Computed values

crystal	symmetry	method	result
cubic ordered SrZr0.5Ti0.5O3	Fm-3m	r2SCAN shifted to the HSE06 gap	static index of refraction (electronic only) 2.08; ε_inf 4.34; optical constant n at 589 nm 2.14; Abbe value 27; energy at which direct absorption first reaches 1 per micrometre 4.38 eV; theoretical optical absorption onset relative to Eg 0.39 eV
monoclinic CrAl2Li3O6	C2/m	r2SCAN+U shifted to the HSE06 gap	static index of refraction (electronic only) 1.78; ε_inf 3.17; optical constant n at 589 nm 1.80; birefringence Δn at long wavelengths 0.069; birefringence at 589 nm 0.074; Abbe value 58